formula; symmetry; theory; remark; mean electron effective mass [electron masses]
Ra2SrS3; Immm; PBEsol; doubtful; 0.43